Simulation summary

formula	space group	case	theory	remark	maximum zone-center phonon frequency (no LO-TO splitting) [cm⁻¹]
Ti$_{6}$O	P$\bar{3}$1m, #162	-2% strain applied along the [11$\bar{2}$0] axis	HSE06	without LO-TO splitting	527
LaIBr$_{2}$	Cmc2$_{1}$, #36	+2% strain applied along the [100] axis	HSE06+D3(BJ)	without LO-TO splitting	163